Computed values

InNaFr2Br6 [#225], Fr_i⁰ defect, 30-atom supercell | HSE06 | theoretical maximum bandgap in the neighbourhood of the Fermi energy 2.568 eV | theoretical gap between the highest occupied and lowest unoccupied levels 0.000 eV
monazite lanthanum phosphate, N_O defect (site 2 of 4), substituted fraction x = 1/16 | HSE06 | theoretical maximum bandgap in the neighbourhood of the Fermi energy 3.828 eV | theoretical gap between the highest occupied and lowest unoccupied levels 2.718 eV | net μ_spin per cell 1 Bohr magnetons | highest spin magnetic moment among all atomic sites 0.562 Bohr magnetons [experiment: undoped LaPO4 (P21/c): band gap 8.7 eV]
ordered Cd0.625Hg0.375Te [#8] | r²SCAN | theoretical maximum bandgap in the neighbourhood of the Fermi energy 0.256 eV | theoretical gap between the highest occupied and lowest unoccupied levels 0.256 eV
ZnHg2Cd3S6 [#156] | HSE06 | theoretical maximum bandgap in the neighbourhood of the Fermi energy 1.278 eV | theoretical gap between the highest occupied and lowest unoccupied levels 1.278 eV
Zr4Pb3CaO12 [#1] | HSE06 | theoretical maximum bandgap in the neighbourhood of the Fermi energy 4.339 eV | theoretical gap between the highest occupied and lowest unoccupied levels 4.339 eV
PtK3H5 [#127], Au_Pt defect, substituted fraction x = 1/4 | HSE06 | theoretical maximum bandgap in the neighbourhood of the Fermi energy 3.126 eV | theoretical gap between the highest occupied and lowest unoccupied levels 0.700 eV | net μ_spin per cell 1 Bohr magnetons | highest spin magnetic moment among all atomic sites 0.089 Bohr magnetons
M'-gadolinium tantalate, vanadium-for-Ta substitution, substituted fraction x = 1/4 | r²SCAN | theoretical maximum bandgap in the neighbourhood of the Fermi energy 2.665 eV | theoretical gap between the highest occupied and lowest unoccupied levels 2.665 eV
AsP3, Pb substituting for As in a sheet, 1 in 12 | HSE06 | theoretical maximum bandgap in the neighbourhood of the Fermi energy 1.118 eV | net μ_spin per cell 1 Bohr magnetons | highest spin magnetic moment among all atomic sites 0.166 Bohr magnetons | theoretical gap between the highest occupied and lowest unoccupied levels 0.497 eV
AlIn2BAs4 [#38], Ga_B defect, substituted fraction x = 1/4 | HSE06 | theoretical maximum bandgap in the neighbourhood of the Fermi energy 0.451 eV | theoretical gap between the highest occupied and lowest unoccupied levels 0.451 eV
MgCa3O4 [#47], N_O defect (site 2 of 3), substituted fraction x = 1/16 | HSEsol | theoretical maximum bandgap in the neighbourhood of the Fermi energy 2.308 eV | theoretical gap between the highest occupied and lowest unoccupied levels 2.204 eV | net μ_spin per cell 1 Bohr magnetons | highest spin magnetic moment among all atomic sites 0.804 Bohr magnetons
NaKTeBr6 [#149] | HISS | theoretical maximum bandgap in the neighbourhood of the Fermi energy 3.573 eV | theoretical gap between the highest occupied and lowest unoccupied levels 3.573 eV
RbSbS2 [#2] | HSE06 | theoretical maximum bandgap in the neighbourhood of the Fermi energy 2.499 eV | theoretical gap between the highest occupied and lowest unoccupied levels 2.499 eV
Zn13Fe2S6Se9 [P1], far pair | r²SCAN | theoretical maximum bandgap in the neighbourhood of the Fermi energy 0.713 eV | theoretical gap between the highest occupied and lowest unoccupied levels 0.713 eV
Y3Sc2AlN6 [C2/m] | HISS | theoretical maximum bandgap in the neighbourhood of the Fermi energy 1.741 eV | theoretical gap between the highest occupied and lowest unoccupied levels 1.741 eV
WAl2O6 [#136], Mo_W defect, substituted fraction x = 1/4 | HSE06 | theoretical maximum bandgap in the neighbourhood of the Fermi energy 2.640 eV | theoretical gap between the highest occupied and lowest unoccupied levels 2.640 eV
Mg11MnB4N12 [Amm2], far pair | r2SCAN+rVV10 | theoretical maximum bandgap in the neighbourhood of the Fermi energy 0.627 eV | theoretical gap between the highest occupied and lowest unoccupied levels 0.627 eV
ordered InP0.375As0.625 [#156], Al_In defect (site 3 of 8), substituted fraction x = 1/24 | MS1 | theoretical maximum bandgap in the neighbourhood of the Fermi energy 0.356 eV | theoretical gap between the highest occupied and lowest unoccupied levels 0.356 eV
AuCs4H3 [#47] | r2SCAN+SOC | theoretical maximum bandgap in the neighbourhood of the Fermi energy 1.800 eV | theoretical gap between the highest occupied and lowest unoccupied levels 1.800 eV
ordered AlP0.5As0.5 [#29], Si_As defect, substituted fraction x = 1/8 | HSE06 | theoretical maximum bandgap in the neighbourhood of the Fermi energy 0.980 eV | theoretical gap between the highest occupied and lowest unoccupied levels 0.000 eV
SnThRb2S4 [#10] | HSE06 | theoretical maximum bandgap in the neighbourhood of the Fermi energy 2.019 eV | theoretical gap between the highest occupied and lowest unoccupied levels 2.019 eV
NdH2O2Cl [#11], V_O⁰ defect (site 1 of 2), 24-atom supercell | HSE06 | theoretical maximum bandgap in the neighbourhood of the Fermi energy 4.588 eV | theoretical gap between the highest occupied and lowest unoccupied levels 4.588 eV | net μ_spin per cell 12 Bohr magnetons | highest spin magnetic moment among all atomic sites 2.829 Bohr magnetons
Nb3ZrO6 [#148], Ti_Nb defect, substituted fraction x = 1/12 | PBEsol (remark: doubtful) | theoretical maximum bandgap in the neighbourhood of the Fermi energy 0.576 eV
Zn2CdS2Te [#44], Br_Te defect, substituted fraction x = 1/5 | HSE06 (remark: doubtful: a missing or small moment may come from starting with too little spin, or none) | theoretical maximum bandgap in the neighbourhood of the Fermi energy 1.189 eV | theoretical gap between the highest occupied and lowest unoccupied levels 0.000 eV
Ga7PAs4Sb2 [#44], N_As defect (site 4 of 4), substituted fraction x = 1/8 | HSE06 | theoretical maximum bandgap in the neighbourhood of the Fermi energy 0.558 eV | theoretical gap between the highest occupied and lowest unoccupied levels 0.558 eV
Cu2GeO3 [#9], Si_Ge defect, dopant: Si, 16.7% | HISS | theoretical maximum bandgap in the neighbourhood of the Fermi energy 2.772 eV | theoretical gap between the highest occupied and lowest unoccupied levels 2.772 eV
TlYNa2Br6 [#146] | PBE0 | theoretical maximum bandgap in the neighbourhood of the Fermi energy 5.764 eV | theoretical gap between the highest occupied and lowest unoccupied levels 5.764 eV
Ba3SrNb2O9 [P-3m1], Na substituting for Ba (12-fold site), 1 in 9 | PBEsol | theoretical maximum bandgap in the neighbourhood of the Fermi energy 2.831 eV | theoretical gap between the highest occupied and lowest unoccupied levels 0.000 eV
Cd5Mg2STe6 [#8], S_i⁰ defect, 28-atom supercell | PBEsol | theoretical maximum bandgap in the neighbourhood of the Fermi energy 1.107 eV | theoretical gap between the highest occupied and lowest unoccupied levels 1.107 eV
K3NaAu2Sb2 [Pm] | PBEsol | theoretical maximum bandgap in the neighbourhood of the Fermi energy 0.668 eV | theoretical gap between the highest occupied and lowest unoccupied levels 0.668 eV
U2SiGeO7N [C2], middle pair | PBEsol | theoretical maximum bandgap in the neighbourhood of the Fermi energy 1.465 eV | theoretical gap between the highest occupied and lowest unoccupied levels 0.000 eV
orthorhombic zinc germanium nitride, Au_Zn defect, substituted fraction x = 1/8 | TPSSh | theoretical maximum bandgap in the neighbourhood of the Fermi energy 0.895 eV | theoretical gap between the highest occupied and lowest unoccupied levels 0.712 eV | net μ_spin per cell 1 Bohr magnetons | highest spin magnetic moment among all atomic sites 0.358 Bohr magnetons [experiment: undoped ZnGeN2 (orthorhombic, Pna21): band gap 3.3 eV]
K2NiF4-type Ca2SiO4 [I4/mmm], H substituting for O (next to 2 Si), 1 in 20 | HSE06 | theoretical maximum bandgap in the neighbourhood of the Fermi energy 4.845 eV | theoretical gap between the highest occupied and lowest unoccupied levels 1.091 eV | net μ_spin per cell 1 Bohr magnetons | highest spin magnetic moment among all atomic sites 0.105 Bohr magnetons